Calculated properties

Formula; System; Functional; Remark; Result
InGaZnO4 (amorphous); "Zn atom (bonded to 5 O; 3.44 Å from the defect) at an O vacancy (charge 0; the missing O was bonded to 2 In and 1 Zn; nearest metals In at 1.8 Å, In at 1.8 Å, Zn at 2.9 Å, Zn at 3.4 Å and Ga at 3.6 Å)"; HSE06 on r²SCAN geometries; "such values missed their lab check; a learned potential made the glass"; quadrupole coupling C_Q of ⁶⁷Zn 34.8 MHz
the gas-phase reaction Ru(C2H5)Cp(CO) + cyclo[NHSiH2NHSiH2] → RuH(cyclo[NSiH2NHSiH2])(C2H5)Cp(CO); "second reactant: a molecular model of a silazane ring of two Si; surface modeled: silicon nitride"; ωB97X-D3(BJ); a structure keeps a stray imaginary mode; "activation entropy at 298 K and 1 bar (from separated reactants, singlet path) -175.8 J/(mol K); zero-point contribution to the activation enthalpy (from separated reactants, singlet path) -2.3 kJ/mol"